Simulation summary

Nb6RhAu (space group Pm-3)
functional: r²SCAN
mass per unit volume: 10.23 g/cm3
decomposition energy (negative if stable): -1 meV atom⁻¹
cohesive energy of the solid: 6.15 eV atom⁻¹
density of states at the Fermi energy: 0.87 per eV per atom